DFT-r2SCAN predicts that interstitial B in NdNi4In in F-43m (remark: 4f moments left out) has a binding energy of one added B atom of -0.43 eV, a volume that one added B atom takes up of 15.6 Å³ and a change of the cell's net moment with one B atom added of 0.00 μB.
r2SCAN+U predicts that Ni7UO2(BO4)2(BO3)2 in Pnnm has a theoretical band gap of 0.88 eV.
DFT-r2SCAN gives AlGeO3 in P-31m a depth of the self-trapped hole's level of 1.15 eV, a hole self-trapping energy of 0.23 eV and a depth of the level of a hole self-trapped on O of 0.00 eV.
an estimate of Ce³⁺'s light (r2SCAN+U ΔSCF and a learned potential's force constants, scaled to measurement) predicts that KBaPS4 in Pnma has an estimated energy of Ce³⁺'s 5d-4f emission of 2.98 eV.
DFT-r2SCAN gives Sc2Mo3Si4 in Pnma a bulk modulus of 178 GPa.
r2SCAN+rVV10 predicts that HoBiSe3 in Pnma has a volume of 26.0 Å³ per atom.
DFT-r2SCAN predicts that Ta4C3 in R3m (remark: −1.31 eV on another face) has an adsorption energy of H by r2SCAN of -1.093 eV.
DFT-r2SCAN predicts that a (001)-oriented L10 FeNi surface has a surface energy of 2.64 J/m².
DFT-r2SCAN predicts that PrZnSbO in P4/nmm has a shear modulus of 27 GPa and a Young's modulus of 73 GPa.
r2SCANh predicts that Cu16SbP15N32 in I-4 has a theoretical band gap with spin-orbit coupling of 2.64 eV, a density of 5.46 g/cm³ and an energy above competing phases of 47 meV/atom.
DFT-r2SCAN gives a (023)-oriented Sc4GeS2 surface in Cmcm a work function of 3.13 eV.
DFT-r2SCAN gives Ca7In3O2 in Cmmm (remark: the magnetic order is undecided) a net magnetic moment of 0.02 μB per atom.
DFT-r2SCAN predicts that TbMgGa3 in I-4m2 has a bulk modulus of 72 GPa.
DFT-r2SCAN gives the (110) face of TiSiO4 (titanium orthosilicate) in F-43m a surface energy of 1.08 J/m².
r2SCAN+rVV10 gives the (10-2) surface of Ra3Sn2S7 in P21/c a surface energy of 0.55 J/m².
r2SCAN+rVV10 gives Sr2H3I in P-3m1 a formation energy of -1.04 eV per atom.